First-principles data

Task: estimate the r2SCAN result for a Zn atom (bonded to 5 O at 2.01 to 2.33 Å) in amorphous InZnO_x (In/Zn = 1/5) (defect-free, melt-quenched sample 2) (remark: such values missed their lab check; a learned potential made the glass).
Answer: ⁶⁷Zn C_Q -11.0 MHz and η (EFG) 0.74

Task: estimate the ωB97M-V//ωB97X-D3(BJ) result for the gas-phase dissociation Zr(MeCp)2Me(OMe)⁺ → Zr(MeCp)2(OMe) + CH3⁺ (remark: not checked against measurements).
Answer: ΔE of dissociation at 0 K 4.89 eV

Q: What does PBEsol give for C in Fd-3m (under a constant hydrostatic tension of 2 GPa, in tension along [100], other stresses relaxed, stress and strain counted from the hydrostatic state) (remark: not checked against measurements)?
A: The tensile σ_ideal (first true-stress peak) is 210.2 GPa and the ε_eng at peak tensile stress is 37.5 %.

Q: What does r2SCAN+rVV10 give for polar orthorhombic HfO2 (space group Pca2_1) with 12.5% of the cations replaced by In and 12.5% by Ta (0 GPa, Hf24In4Ta4O64 quasirandom supercell, single configuration) (remark: not checked against measurements)?
A: The isotropic aggregate bulk modulus, (KV + KR)/2 is 210 GPa and the shear modulus G (VRH) is 112 GPa.